According to DFT (LDA), a nanosheet of monoclinic Zr3S4Se2 [C2/m] (number of layers: 2) has a cleavage energy of 0.26 J/m².